DFT results

We ran r2SCAN meta-GGA on BeCu2Cl4 (I-42m) (under 16 GPa pressure) (remark: without LO-TO splitting) and found that its highest zone-center phonon frequency is 628 cm-1.